Simulation summary

4H-SiC, N_C–v_Si center, 4H polytype, charge 0, spin 3/2, on the hexagonal site of C and the quasi-cubic site of Si, about Cs symmetry, nucleus: N with 3 Si at 1.78 Å, part of the defect, 3.47 Å from the atom with the most spin; HSE06 (remark: a state with opposed spins is lower; not HSE06's ground state); ¹⁴N isotropic hyperfine coupling constant: 2.05 MHz; dipolar hyperfine coupling T of ¹⁴N (A∥ = A_iso + 2T): 0.77 MHz; CQ(¹⁴N): -2.18 MHz; EFG asymmetry (Vxx − Vyy)/Vzz: 0.13; net unpaired spin inside the atomic Voronoi polyhedron: 0.046 electrons; integrated s spin density inside the atomic PAW sphere: 0.003 electrons
low-density a-InGaZnO4 (ρ = 5.53 g/cm³), H on metal at an O vacancy holding two H (charge +2); r2SCAN (remark: such values missed their lab check, which had only other elements; a learned potential made the glass; some sites include a lasting rearrangement of the glass); mean magnitude of the ²H quadrupolar coupling constant C_Q over 8 sites: 0.059 MHz; minimum magnitude of the ²H quadrupolar coupling constant C_Q over 8 sites: 0.030 MHz; highest absolute value of C_Q(²H) across 8 sites: 0.077 MHz; variability (1 SD) in the magnitude of the ²H QCC (C_Q) across 8 sites: 0.015 MHz
(100) facet of body-centred cubic W with 8.1 H atoms per 100 Å² placed on it at random and then annealed, sample-averaged (N = 2), 161 Å² surface area per cell; r2SCAN (remark: not checked against measurements; the bare face reconstructs in this cell); share of surface-reflected electrons that conserve k∥: 0.59; electron band-switching probability on reflection: 0.40
P21/c ZrO2 co-doped with 3.12% Gd and 3.12% Ga on the cation sublattice, charge-compensated by vacancies on 1.56% of O sites, zero external stress, random alloy modelled by one Zr30GdGaO63 SQS; r2SCAN (remark: not checked against measurements); ε∞ (mean): 4.78
unsupported (001) nanosheet comprising 6 cationic layers of orthorhombic Pca21-HfO2, slab at +1.5% equibiaxial strain, polar axis along [001], coverage of 1 OH⁻ (positive face) and 1 H⁺ (negative face) per 27 Å²; PBEsol on r2SCAN+rVV10 geometries (remark: not checked against measurements); specific surface energy (mean of both faces, relative to the equally strained crystal and free H2O at 0 K): 1.25 J/m2; energy relative to the bulk monoclinic (P21/c) phase without strain and free H2O at 0 K: 430.6 meV per cation; energy of the equally strained parent crystal relative to the unstrained bulk monoclinic (P21/c) phase: 80.7 meV per cation
bond scission in SiCl2CH3* giving CH3* and SiCl2* on C49-TiSi2(021) terminated by Si atoms (lattice constants a < c < b); RPBE//rev-vdW-DF2 (remark: not checked against measurements); ΔEr (each adsorbed species calculated separately): -0.14 eV
otherwise Cl-covered Si(001)-2×1 with rebonded SB steps, reaction Cl* + H* → HCl(g) (recombinative desorption) at two neighbouring rebonded atoms at a step's foot (Si-Cl and Si-H), 4.73 nm² cell; r2SCAN+rVV10 (remark: not checked against measurements); reaction energy ΔEr to the isolated products: 3.15 eV; ΔE_rxn (adsorbed products, before desorption): 2.92 eV; desorption energy E_des (gaseous product): 0.22 eV
gas-phase ion-pair formation e⁻ + BMeCl → BMe⁺ + Cl⁻ + e⁻; B2GP-PLYP-D3(BJ)//ωB97X-D3(BJ) (remark: not checked against measurements); thermochemical threshold at 0 K: 9.22 eV
gaseous AlH3(OMe2), name: (dimethyl ether)trihydridoaluminium; B2GP-PLYP-D3(BJ)//ωB97X-D3(BJ) (remark: not checked against measurements; the ion is at best metastable); vertical photodetachment energy of the anion (loosely associated fragments): 1.09 eV
amorphous TaC with one added Al atom, initially placed in the largest voids and relaxed, averaged over sites; r2SCAN (remark: not checked against measurements; a learned potential made the glass; the glass settled further at some sites); incorporation energy with respect to bulk Al: -0.37 eV
H_O in the TaN(001)–m-HfO2(001)–TaN(001) capacitor stack, N = 7.5×10¹³ cm⁻², 2.3 Å from the electrode's outermost plane at interface 1, site with 2 Hf and 1 Ta bonds; LAK (remark: one site in one model; the defect moves or rebonds away from this site; includes a wider rearrangement of the stack; another form of the defect shifts it differently; only its sign was checked against measurements); ΔSBH for electrons (positive = increase in effective work function): -0.19 eV
amorphous indium gallium zinc oxide with an atomic ratio of In:Ga:Zn = 2:3:1, O atom (neighbours Ga at 1.79 Å (which has 4 O), Ga at 2.00 Å (5 O), In at 2.13 Å (5 O); 2.48 Å from the defect) at interstitial H (charge -1; as H on metal; nearest metals Ga at 1.8 Å, In at 2.0 Å, Ga at 2.8 Å, Ga at 3.0 Å and Ga at 3.2 Å); r2SCAN ΔSCF (remark: not checked against measurements; a learned potential made the glass; usually not the lowest form at this charge; without the cell's charged background, about 0.2 eV higher per unit of positive charge); O 1s core-level binding energy shift relative to the O average in the defect-free film: -0.47 eV
formation of [MoF5(H2O)]⁻ from [MoF4(H2O)2] and F⁻ in water with release of H2O; r2SCAN-D4/SMD//B3LYP-D4 with 12 explicit outer waters (remark: the same calculation in ωB97M-V/SMD missed its lab check; the method's mean absolute error on like measurements is 1.9 log units); log10 of the association constant at 25 °C: 0.6
Al adatom on the La-terminated C15 Al2La(331) surface, bulk-truncated surface, most stable termination; r2SCAN (remark: not checked against measurements; uses lower magnetic states in which it wasn't relaxed; this ideal face wouldn't be stable in equilibrium); Vineyard prefactor for hopping along [-110]: 4.4 THz; size of the imaginary frequency along the reaction coordinate at the transition state, migration along [-110]: 1.5 THz
tantalum nitride (Ta2N) (P-31m, trigonal), point defect F_i, P_F2 = 1 bar, solid solution only, compounds not considered; RPBE on rescaled r2SCAN geometries (remark: not checked against measurements); log10 of the fluorine solubility (atoms per host atom) at 100 °C: -9.7; log10 of the fluorine solubility (atoms per host atom) at 400 °C: -7.6; log10 of the fluorine solubility (atoms per host atom) at 800 °C: -6.5
Cu (Fm-3m, cubic), point defect Cl_i, lowest-energy site, Cl coordinated by 6 Cu; r2SCAN; Cl Bader charge: -0.67 e; volume of the Cl atom's Bader basin: 13.6 Å3
adsorbed CCHCHCHCC on Ir(211); optB88-vdW//rev-vdW-DF2 (remark: the same calculation in rev-vdW-DF2 missed its lab check); formation energy ΔEf with respect to gaseous CH4 and H2: 6.03 eV
aluminum- and fluorine-doped TiO2 anatase (1 Al in place of titanium and 1 F in place of oxygen in 8 formula units), lowest-energy configuration found, zero stress; LDA (remark: the same calculation in r2SCAN+rVV10 missed its lab check; these methods wrongly put other TiO2 phases below rutile); relative energy (rutile = 0): 1.1 meV per formula unit
bare GaAs(110), O atom (bonded to 3 Ga of the surface) of reacted O3 (split into O2 (on As and Ga) and O (on Ga)), coverage 0.74 per nm²; r2SCAN ΔSCF on r2SCAN+rVV10 geometries (remark: not checked against measurements; other products may be lower); ΔEB(O 1s) relative to O-bound O in O3 gas: -6.29 eV; initial-state component of the O 1s binding-energy shift with respect to O bonded to one other O in the free O3 molecule: -2.45 eV; final-state contribution to the O 1s core-level shift relative to O bonded to O in gas-phase O3: -3.84 eV
aqueous oxidation of the Si-Si bond of SiH(OH)-SiH2 in the ring SiH(OH)(SiH2)4 (a cluster model of amorphous silicon) by peracetic acid, 3 additional explicit water molecules, 1 M etchant, stepwise oxidation; ωB97M-V/C-PCM//B3LYP-D4 (remark: this method missed its lab check; the change with temperature is unreliable); lg(k/s⁻¹) per bond from Eyring theory at 80 °C and c(etchant) = 1 mol/L: -1.2
amorphous indium gallium zinc oxide with an atomic ratio of In:Ga:Zn = 2:1:1, O atom (bonded to 2 In and 1 Ga; 3.00 Å from the defect) at an O vacancy holding one H (charge +1; as H on metal; the missing O was bonded to 1 In and 2 Ga; nearest metals In at 1.9 Å, Ga at 2.4 Å, Ga at 2.7 Å, Zn at 3.2 Å and Zn at 3.3 Å); r2SCAN (remark: not checked against measurements; a learned potential made the glass; without the cell's charged background, about 0.2 eV higher per unit of positive charge; with the core hole its sign may differ); O 1s XPS binding energy shift (initial-state approximation) referenced to the mean of all O sites in the defect-free film: 0.32 eV; initial-state chemical shift of the O 1s XPS binding energy from the same atom's defect-free value: 0.01 eV
beta-Si3N4, C_N–H_i center, charge -1, spin 1/2, on the N site with 3 Si at a mean 1.74 Å, about Cs symmetry, nucleus: N with 3 Si at 1.71 to 1.74 Å, 1.74 Å from the atom with the most spin, mean of 2 alike, the higher in isotropic coupling's size of 2 such; DD-PBE0 on HSE06 geometries (remark: this charge is never the stable one); ¹⁴N isotropic hyperfine coupling constant: 43.5 MHz; dipolar hyperfine coupling T of ¹⁴N (A∥ = A_iso + 2T): 1.56 MHz; CQ(¹⁴N): -2.11 MHz; net unpaired spin inside the atomic Voronoi polyhedron: 0.066 electrons
Cu2O(100) with 5.6 bridging OH per nm² (a model of copper's native oxide), reaction Hf(MeCp)2Me(OMe) → Hf(MeCp)2(OMe)* + Me* (Hf(MeCp)2Me(OMe) = methoxo(methyl)bis(methylcyclopentadienyl)hafnium), 1.43 nm² cell, gas at 10 Pa; transition-state theory on rev-vdW-DF2//r2SCAN+rVV10 (remark: this method missed its lab check on sticking probabilities; the product can fall back, so it assumes a further step that takes 1 s; with estimated vibrations); log10 of the net rate per site in s⁻¹ at 150 °C, for this reaction in the absence of competing ones: -8.5; log10 of the net rate per site in s⁻¹ at 250 °C, for this reaction in the absence of competing ones: -7.7; log10 of the net rate per site in s⁻¹ at 350 °C, for this reaction in the absence of competing ones: -8.1; log10 of the net rate per site in s⁻¹ at 450 °C, for this reaction in the absence of competing ones: -9.3
AlBrCl2 adsorbed on Al-terminated Al3Ti(110); rev-vdW-DF2 (remark: this method missed its lab check); adsorption energy E_ads (negative = bound): -2.12 eV; formation energy (reference phases: Al(s), HBr(g), HCl(g), H2(g)): -5.11 eV